Fe2O3 (No. 206); PBEsol+DMFT at 600 K with no U on the anions, paramagnetic, at long wavelengths; long-wave refractive index by DMFT: 1.919 [measured: Fe2O3 (hematite, R-3c): refractive index = 3.042 (at 589 nm)]